Simulation summary

Task: estimate the DFT (r2SCAN) result for intermetallic ZrVRu2 [P4/mmm].
Answer: lattice constant a 4.432 Å, lattice constant c 3.144 Å, density 9.257 g/cm³ and mean distance to the nearest neighbour 2.717 Å

Task: estimate the hybrid DFT (HSE06) result for intermetallic Fe4Ga3 [I4/mmm] (on the lattice of Fe4Al3).
Answer: magnetic moment 1.58 μB per atom

As measured, unstrained Nb2O5 (N, C2/m) has a highest zone-centre phonon of 995 cm⁻¹ (298 K).
Q: What does DFT (r2SCAN) give for R-Nb2O5 [C2/m] (-1% uniaxial strain along [010]) (remark: without LO-TO splitting)?
A: The highest zone-center phonon is 829 cm⁻¹.

Q: What does hybrid DFT (HSE06) give for intermetallic MgLaCu [P4/nmm]?
A: The bulk modulus is 42 GPa.

Task: estimate the hybrid DFT (HSE06) result for the ruthenium silicide Ru2Si [P-62m] (on the lattice of Pd2Si).
Answer: density of states within about 0.2 eV of the Fermi level 0.467 states/eV per atom, spin polarisation near the Fermi level -21.25 % and largest spin moment on one atom 0.972 μB

Q: What does DFT (r2SCAN) give for MgSbSe2I [C2/m]?
A: The volume is 28.4 Å³ per atom.

Task: estimate the MACE-MPA-0 (machine-learned potential) result for intermetallic MoAl4 [R-3m].
Answer: lowest optical phonon at the zone centre (negative if imaginary) 75.59 cm⁻¹

Task: estimate the DFT-PBEsol result for rocksalt ScAs.
Answer: shear modulus (Hill average) 56.30 GPa, Young's modulus (Hill average) 140.4 GPa, elastic constant C11 211.9 GPa, elastic constant C12 32.81 GPa, elastic constant C44 40.90 GPa and highest zone-centre vibration of the computed cell 252.7 cm⁻¹